Calculations on hafnium titanium carbide (Hf$_{5}$TiC$_{6}$) in P4/mmm with LDA yield a DOS within ~0.4 eV of E$_{F}$ of 0.152 states/eV per atom.

Calculations on a neutral nickel vacancy defect ($\mathrm{Vac_{Ni}}$) (site 2 of 3) in intermetallic Fe$_{2}$CoNi$_{5}$ in Pbam (calculated in a cell of 32 atoms) with r²SCAN yield a DOS within ~0.4 eV of E$_{F}$ of 0.581 states/eV per atom, a DOS spin polarization near E$_{F}$ of -52.96 %, a total magnetic moment per cell of 44.4 Bohr magnetons and a largest atomic spin magnetic moment of 3.181 Bohr magnetons.

Calculations on Hg substituting for Ga in ScPtGa in P31m (1 in 9) with OFR2 yield a DOS within ~0.4 eV of E$_{F}$ of 0.583 states/eV per atom.

Calculations on a neutral N interstitial in Pd3NiCu2 in P4/mmm (24-atom cell) with PBEsol yield a DOS within ~0.4 eV of E$_{F}$ of 0.853 states/eV per atom, a DOS spin polarization near E$_{F}$ of -22.84 %, a total magnetic moment per cell of 2.365 Bohr magnetons and a largest atomic spin magnetic moment of 0.775 Bohr magnetons.

With r²SCAN, we obtain for a neutral Y-on-Sc antisite in YScRhPt in P4mm (32-atom cell) a DOS within ~0.4 eV of E$_{F}$ of 0.514 states/eV per atom.

Calculations on Pd$_{2}$Se$_{3}$S in P-3m1 with r2SCAN+D3(BJ) yield a DOS within ~0.4 eV of E$_{F}$ of 0.357 states/eV per atom and a mixing enthalpy with respect to P-3m1 PdSe$_{2}$ and P-3m1 PdS$_{2}$ of 2.257 meV per atom.

Calculations on a neutral ruthenium-on-tungsten antisite defect ($\mathrm{Ru_{W}}$) (site 1 of 3) in intermetallic W$_{3}$MoRu$_{12}$ in Pmm2 (calculated in a cell of 32 atoms) with PBEsol yield a DOS within ~0.4 eV of E$_{F}$ of 0.906 states/eV per atom.

Calculations on tellurium on the phosphorus site ($\mathrm{Te_{P}}$) in tantalum cobalt phosphide (Ta$_{4}$CoP) in I422 (1 out of 4) with r2SCAN+SOC yield a DOS within ~0.4 eV of E$_{F}$ of 0.570 states/eV per atom.